rev-vdW-DF2//r2SCAN+rVV10 run on α-cristobalite SiO2(101) with 4.9 single silanols per nm², reaction O-SiHCl2* + H2 → O-SiH2Cl* + HCl (co-reactant's ligand exchange; following O-H* + SiHCl3 → O-SiHCl2* + HCl; the grafted Si is bonded to one O of the surface), 1.63 nm² cell (remark: not checked against measurements) finished: E(pre-reaction complex) − E(surface) − E(gas-phase reactant) = -0.05 eV, reaction energy with reactants and products at infinite separation = 1.02 eV, E(separated products) − E(separated reactants) at the best site found = 0.94 eV, pre-desorption reaction energy E_rxn (vs. separated reactants) = 0.85 eV, ΔE for desorption of the volatile product = 0.18 eV